missing O atom with N added, near the boundary of amorphous ZrO2 on amorphous SiO2 (depth in a-ZrO2 = 0.3 Å, relative to interface 1) was studied in HISS (remark: one site in one model; a metastable level in HSE06; the same calculation in HSE06 missed its lab check), where its Fermi level above the amorphous ZrO2 VBM at which charge states +1 and 0 have equal formation energy equals 2.20 eV and its Fermi level above the amorphous ZrO2 VBM at which charge states 0 and -1 have equal formation energy equals 2.35 eV.
Within TASK, V_O near the a-ZrO2/a-Al2O3 interface (depth in a-Al2O3 = 1.9 Å, relative to interface 1) (remark: one site in one model; includes a wider rearrangement of the stack; a lower structure may be missing; the same calculation in HSE06 missed its lab check) is found to have a Fermi level above the amorphous ZrO2 VBM at which charge states +2 and 0 have equal formation energy of 4.03 eV.